Calculated properties

crystal; case; functional; portion of the band attributable to the stated motion [%]
hydroxylated (101) face of α-cristobalite SiO2 with 4.9 OH nm⁻² present as single silanols; "band of the skeletal bend at C bonded to O and Ru (mixed with the skeletal bend at Ru bonded to seven C and O; skeletal bend at CH bonded to two C and Ru; the highest in wavenumber of 3 such; 2 modes per cell) at the reacting site before the step O-Ru(C5H5)(CO)2* + H2O → O-Ru(OH)(CO)2* + CpH (earlier: RuCpEt(CO)2 binds at O-H and loses Et as C2H6), cell area 1.6 nm²"; r²SCAN+rVV10; 35